First-principles data

[WC] GaAl2As3 (Immm, no. 71): electronic density of states near the Fermi level (within about 0.2 eV) = 0.471 states/eV per atom
[DFT-r2SCAN] Li6OTe2 (P-3m1, no. 164): average electron effective mass = 0.65 mₑ
[MACE-MPA-0+D3(BJ) (machine-learned potential)] Ba2Sr2O3 (Cmm2): shear modulus (VRH average) = 8.87 GPa, E_VRH = 24.04 GPa, highest zone-center phonon frequency of the computed cell = 345.8 cm⁻¹, ΔH_mix relative to Ba4O3 (P-43m) and Sr4O3 (P-43m) = 1.337 meV per atom, Hill-averaged Poisson ratio = 0.356, longitudinal wave velocity of the polycrystalline aggregate = 3.118 km/s
[DFT-r2SCAN] Ti4NiAg (P4/mmm, no. 123), using the Ti4NiCu cell parameters: lowest optical phonon frequency at Γ (imaginary shown as negative) = 110.4 cm⁻¹
[PBEsol+D3] CaAlLaGa (F-43m, no. 216): mean atomic volume = 24.6 Å3/atom
[PET-OMAD-S (machine-learned potential)] Mg2SnSiO6 (R3, no. 146): polycrystalline transverse sound velocity = 4.469 km/s, Debye temperature from elastic constants = 685.7 K
[DFT-PBEsol] WNbAs2P2 (Cm, no. 8): mean atomic volume = 16.1 Å3/atom
[DFT-PBEsol] alpha-dirubidium telluride: highest zone-center phonon frequency of the computed cell = 102.2 cm⁻¹
[DFT-HSE06] FeCoNi2 (P4/mmm), +2% biaxial strain in the (001) plane: electronic density of states near the Fermi level (within about 0.2 eV) = 0.328 states/eV per atom, spin polarisation in the vicinity of the Fermi level = -45.49 %, maximum local spin moment = 3.408 Bohr magnetons, energy relative to the unstrained structure = 4.349 meV per atom, mean in-plane stress (negative in compression) = 3.066 GPa
[revM11] Na2MgSnBr6 (R3): calculated Eg (direct) = 8.581 eV
[DFT-r2SCAN] SrCaS4 (P2/c): mean atomic volume = 24.8 Å3/atom
[SevenNet-l3i5 (machine-learned potential)] antiperovskite Sr3SnO: lowest optical phonon frequency at Γ (imaginary shown as negative) = 67.07 cm⁻¹
[PET-MAD-S 1.6 (machine-learned potential)] WInO4 (Cmmm, no. 65), (001)-plane biaxial strain: +1%: mean atomic volume = 12.0 Å3/atom
[DFT-PBEsol] V3Au2 (I4/mmm, no. 139): ΔEf = -0.10 eV/atom
[MACE-MPA-0 (machine-learned potential)] Ba2ScO3 (Immm, no. 71): mean atomic volume = 19.5 Å3/atom
[DFT-r2SCAN] Sc2SbSe (P4/mmm, no. 123): ΔEf = -1.46 eV/atom